Simulation summary

Q: What does r²SCAN+rVV10 give for Sn2Te5 (#12)?
A: The peak separation of the ¹¹⁹Sn quadrupole doublet is 1.18 mm/s.

Task: estimate the r²SCAN+rVV10 result for Ba4SnS5 (#79).
Answer: peak separation of the ¹¹⁹Sn quadrupole doublet 1.74 mm/s